Simulation summary

DFT-PBE predicts that LiF (Fm-3m) (+1% biaxial strain in the (111) plane, other dimensions held) has an electron effective mass m* of 0.83 mₑ.